DFT results

[transition-state theory on r2SCAN+rVV10] amorphous SiO2 with 4.1 OH per nm², reaction O-H* + Ru(EtCp)2 → O-Ru(EtCp)* + EtCpH (Ru(EtCp)2 = bis(ethylcyclopentadienyl)ruthenium) at a full inhibitor layer of 1,3-dimethylimidazol-2-ylidene (bound by IMe + H* → C5H9N2*; 0.7 per nm²), 1.45 nm² cell, gas at 10 Pa (remark: not checked against measurements; one patch of a glass that a learned potential made; the product can fall back, so it assumes a further step that takes 1 s; the slab has a lower form; with estimated vibrations): log10(r_net / s⁻¹) per site at 150 °C, competing reactions neglected = -18.5, log10(r_net / s⁻¹) per site at 250 °C, competing reactions neglected = -17.4, log10(r_net / s⁻¹) per site at 350 °C, competing reactions neglected = -14.5